PtGe2 (space group Pnnm), +3.6% uniaxial strain along [001] / HSE06 / density of states within about 0.2 eV of the Fermi level 0.317 states/eV per atom / energy relative to the unstrained cell 6.916 meV/atom / uniaxial stress, positive in tension 2.858 GPa
ordered Sc$_{0.5}$Al$_{0.5}$N (space group R3m), +3% biaxial strain in (0001), no Poisson relaxation / BEEF-vdW / computed band gap 2.96 eV
ZrTa$_{5}$Pt$_{2}$ (space group P$\bar{4}$m2), fixed TiTa$_{5}$Pt$_{2}$ cell / GGA-PBEsol / resistivity from phonons at 300 K (in the basal plane) 117.9 μΩ cm / resistivity from phonons at 300 K (along c) 70.48 μΩ cm / electron-phonon coupling constant λ 0.745 / electrons' mean free path at 300 K 3.515 nm
Ba$_{2}$InO$_{3}$Br (space group P4/nmm) / r²SCAN+D3(BJ) (remark: without LO-TO splitting) / highest zone-center phonon 583 cm⁻¹